Computed values

formula & case & theory & remark & Arrhenius activation energy of desorption of the gaseous product (250 °C) [eV] & log10 of the rate constant of desorption of the gaseous product in s⁻¹ (250 °C) \\
\hline
amorphous HfO$_2$ with 6.7×10¹⁴ OH/cm² & reaction O-H* + LaCp3 → O-La(C5H5)2* + CpH (LaCp3 = tris(cyclopentadienyl)lanthanum), 1.19 nm² slab cell, gas phase at 10 Pa & transition-state theory on optB88-vdW//r²SCAN+rVV10 & not checked against measurements; one patch of a glass that a learned potential made & 0.46 & 11.9 \\